DFT-r2SCAN gives trigonal Nb$_{3}$Fe$_{8}$Al (P3m1) a smallest commensurate supercell area on InP(001) with strain ≤ 2% of 70 Å² and an ε$_{misfit}$ on InP(001) (best simple lattice match) of 1.3 %.